- O9Sc4Sr3 (space group #146), mercury atom occupying a scandium lattice site (site 2 of 4), substituted fraction x = 1/8: LDA net spin magnetic moment per cell 1 Bohr magnetons, maximum local spin moment 0.157 Bohr magnetons